| Formula | System | Functional | Remark | Energy per unit length of a shear soliton (FK model) [eV/nm] | Tensile domain wall energy (Frenkel-Kontorova model) [eV/nm] | Frenkel–Kontorova soliton width for a tensile wall [nm] |
|---|---|---|---|---|---|---|
| bilayer WSSe along the AbA BcB → AbA CaC sliding path (bottom layer S-W-Se, top layer Se-W-S, read upward) | +4% equibiaxial strain, bottom-up stacking notation, uppercase anions | r2SCAN+rVV10 | not checked against measurements | 0.834 | 1.334 | 6.43 |
| GaSe-type Ga2SeTe bilayer (upper layer Te-Ga-Ga-Se, lower layer Se-Ga-Ga-Te, from the bottom) sliding from AbbA BccB to AbbA CaaC stacking | sites labeled bottom to top, uppercase for anions and lowercase for cations | rev-vdW-DF2 | not checked against measurements; sensitive to the choice of valence shells | 0.686 | 1.096 | 6.30 |
| a bilayer of SnSSe (S-Sn-Se from the bottom) on SnSSe (Se-Sn-S from the bottom) sliding from AcB CaB to AcB AbC stacking | sites lettered from the bottom, anions in capitals | optB86b-vdW | not checked against measurements; sensitive to the choice of valence shells | 0.784 | 1.274 | 5.20 |
| an antiparallel bilayer of CdI2-type CaCl2 sliding from AbC AcB to AbC BaC stacking | sites lettered from the bottom, anions in capitals | optB86b-vdW | not checked against measurements | 0.447 | 0.700 | 4.39 |